DFT results

Task: estimate the r2SCAN meta-GGA result for the bound C–vacancy pair, with the vacancy on the Si site, in NiSi in No. 62 (C coordinated by 5 Ni).
Answer: d_min(C-Ni) 1.93 Å and C offset from the closest perfect-lattice Si position (a vacancy) 0.33 Å